Simulation summary

Task: estimate the DFT-r2SCAN result for Rb2InAuH6 [I4/mmm].
Answer: V/N 14.9 Å^3/atom

Task: estimate the DFT-r2SCAN result for C11b Cr2Al [I4/mmm] (at 2 GPa).
Answer: V/N 12.2 Å^3/atom

Task: estimate the mBEEF result for Ti2TaAl [P4/mmm].
Answer: V/N 16.5 Å^3/atom

Q: What does OFR2 give for IrRh2Pt12 [I4/m]?
A: The V/N is 14.8 Å^3/atom.

Task: estimate the DFT-r2SCAN result for In3Ga2Sb4As [I-4m2].
Answer: V/N 31.3 Å^3/atom

Q: What does DFT-PBEsol give for TiVCr2N4 [Pmmm] (remark: doubtful: it relaxed to a cell whose proportions differ from the given one's by over 8%)?
A: The V/N is 8.7 Å^3/atom.

Task: estimate the DFT-HSE06 result for KBa2O6I [Fm-3m].
Answer: V/N 16.1 Å^3/atom

Task: estimate the PET-OMat-S (machine-learned potential) result for Sc4NiZnAlGa [R3m].
Answer: V/N 18.4 Å^3/atom